r²SCAN+rVV10 gives the (001) surface of Ag3InF6 (P21/c) (atoms: as cut) an ionization potential (semilocal DFT) of 5.60 eV and an electron affinity (semilocal DFT) of 4.39 eV.

r²SCAN gives the (001) surface plane of Cs₂CaCl₄ (I4/mmm, No. 139) an E_surf of 0.10 J/m2.